DFT results

a Ge dangling bond (backed by two Si and one Ge) near the interface of SiO2 on relaxed Si0.5Ge0.5(001), 0.5 Å into the Si0.5Ge0.5 from interface 2, total charge 0, reaction: Ge-H + H2O → Ge-OH + H2
functional: HSE06 + transition-state theory with a kT/h prefactor
remark: one path at one site in one model; the products have a lower arrangement; not checked against measurements
log10 of the zero-point-corrected reverse rate per second (at 125 °C): -0.3
log10 of the zero-point-corrected reverse rate per second (at 400 °C): 5.3

O₂Si-back-bonded Si dangling bond near the SiO2/Si(110) interface, 1.4 Å into the amorphous SiO2 from interface 1, total charge 0, reaction: Si-F + H2O → Si-OH + HF
functional: r²SCAN+rVV10 + transition-state theory with a kT/h prefactor
remark: one path at one site in one model; a route with other bond changes is lower; the products have a lower arrangement; not checked against measurements
log10 of the zero-point-corrected reverse rate per second (at 125 °C): 4.8
log10 of the zero-point-corrected reverse rate per second (at 400 °C): 8.4